Simulation summary

## LuAlB2O6 in R-3, +2.4% biaxial strain parallel to (0001)
HSE06 results
strong-absorption onset (α = 10 μm⁻¹): 8.008 eV
reflectance R at λ = 589 nm: 7.020 %
index of refraction at 589 nm: 1.721
extinction coefficient at 589 nm: 0.000
index of refraction at 193 nm: 1.908
extinction coefficient at 193 nm: 0.000

## BaIrSiO6 in P312, +2.25% shear strain between [0001] and [11-20]
v2-sregTM results
computed Eg: 0.0 eV

## Ga2B3N5 in Cm
rMS-RPBEl results
remark: doubtful: it includes the strain energy of another functional's geometry
formation energy per atom: -0.5 eV/atom

## Nb3C4 in Immm, in the Nb3B4 lattice
r2SCAN results
mean nearest-neighbour distance: 1.931 angstrom
average first-shell bond length around the C site: 2.094 angstrom

## ZrTaN2 in Pmma
HSE06 results
cell volume per atom: 11 Å3/atom

## Sr2SBr2 in R-3m
rev-vdW-DF2 results
lowest zone-centre optic mode frequency (negative when imaginary): 56.78 1/cm

## Ru2PdNiSiGe3 in Pm
HSE12s results
remark: doubtful: it includes the strain energy of another functional's geometry
configurational energy (Cm ordering taken as zero): -0.156 meV per atom

## cubic lanthanum dihydride
rSCAN results
average DOS within approximately ±0.2 eV of the Fermi level: 0.304 states/eV per atom
mean carrier speed at the Fermi energy: 5.334 10⁵ m/s

## molybdenum diarsenide in Cmc21
r2SCAN results
maximum distance from As to its first-shell neighbors: 2.616 angstrom

## Pb2AlNbO6 in Fm-3m
r2SCAN results
remark: doubtful
effective mass of electrons: 0.67 mₑ

## SrAlBr6 in Fm-3m
r2SCAN results
formation energy per atom: -1.4 eV/atom

## SiSe2 in P-3m1, -3% uniaxial strain along [11-20], other dimensions held
HSE06+D3 results
computed minimum direct band gap: 1.902 eV
energy difference ΔE with respect to the unstrained lattice: 11.37 meV per atom
stress along the uniaxial loading direction (positive for tension): -5.824 GPa

## YLuH2O2S2 in Pm, +2.4% biaxial strain parallel to (001)
HSE06+BSE results
remark: doubtful
exciton binding energy (lowest direct state): 0.519 eV

## CdGePSb in P1, P1-ordered, unlike-pair fraction 58%
PBE0 results
computed Eg: 1.1 eV

## In2HgTe2 in P21/m
SCAN+rVV10 results
average DOS within approximately ±0.2 eV of the Fermi level: 0.358 states/eV per atom

## aluminium telluride in Imm2
AM05 results
mh* (harmonic average over directions): 0.699 mₑ